Simulation summary

hybrid DFT (HSE06) gives a near-interface V_Si decorated with H at the Si4O5N2–Si(001) interface (Si side of interface 1, d = 3.4 Å) (remark: one site in one model; one charge is only metastable; this method missed its lab check) a thermodynamic transition level ε(-1/-2) relative to the Si valence band maximum of 1.31 eV.

HISS gives a Si dangling bond (backed by two Si and one O) with added O near the interface of HfO2/SiO2 on Si(001) (0.6 Å deep in Si, interface 1, top SiO2/Si(001) interface) (remark: one site in one model; a lower structure may be missing; the passivant also bonds to other atoms; the defect moves or rebonds away from this site; the same calculation in HSE06 missed its lab check) a thermodynamic transition level ε(+1/-1) relative to the Si valence band maximum of 1.11 eV.

HISS predicts that a Si dangling bond (backed by three Si) with B in place of the Si near the interface of nitrided SiO2 on Si(001) (Si side of interface 1, d = 1.4 Å) (remark: one site in one model; the same calculation in HSE06 missed its lab check) has a thermodynamic transition level ε(0/-1) relative to the Si valence band maximum of 1.22 eV.

hybrid DFT (HSE06) predicts that Si-site P complexed with H in the vicinity of the Si(001)–Si3N4 interface (Si side of interface 1, d = 9.3 Å) (remark: one site in one model; the passivant doesn't stay bonded at the defect; this method missed its lab check) has a thermodynamic transition level ε(+2/+1) relative to the Si valence band maximum of 0.26 eV.

DFT (r2SCAN) gives interstitial O in the Al2O3/Si(001) interface region (0.6 Å into the Si from interface 2, the lower (001) face of Si against Al2O3, bonded to 2 Si at charge 0, bonded to 2 Al at charge -2) (remark: one site in one model; a metastable level in HSE06; not converged with the cell's size; its depth differs with its charge; the same calculation in HSE06 missed its lab check) a thermodynamic transition level ε(-1/-2) relative to the Si valence band maximum of 0.40 eV.

HISS predicts that interstitial oxygen near the interfaces of a ZrO2/SiO2 bilayer dielectric on Si(001) (interface 1: SiO2/top Si(001) face, depth into amorphous SiO2: 0.9 Å, bonded neighbors: 2 Si (charge +1), 2 Si (charge -2)) (remark: one site in one model; one charge is only metastable; its rebonding leaves an atom further out short of a bond; the defect moves or rebonds away from this site; not converged with the cell's size; its depth differs with its charge; the same calculation in HSE06 missed its lab check) has a thermodynamic transition level ε(+1/-2) relative to the Si valence band maximum of -0.05 eV and a thermodynamic transition level ε(-1/-2) relative to the Si valence band maximum of -1.30 eV.

hybrid DFT (HSE06) predicts that a Si vacancy with added 2 H near the interface of HfO2 on Si(001) (3.1 Å into the Si from interface 1, the upper (001) face of Si against HfO2) (remark: one site in one model; one charge is only metastable; this method missed its lab check) has a thermodynamic transition level ε(+1/0) relative to the Si valence band maximum of -0.16 eV and a thermodynamic transition level ε(-1/-2) relative to the Si valence band maximum of 1.49 eV.